Calculated properties

Formula & Space group & Method & Imaginary part of the interband dielectric function at 0.5 eV & Imaginary part of the interband dielectric function at 0.75 eV & Imaginary part of the interband dielectric function at 1 eV & Imaginary part of the interband dielectric function at 1.25 eV & Imaginary part of the interband dielectric function at 1.5 eV & Imaginary part of the interband dielectric function at 2 eV \\
\hline
LaPd2SiP & I4mm, #107 & r²SCAN & 17 & 22 & 19 & 16 & 14 & 13 \\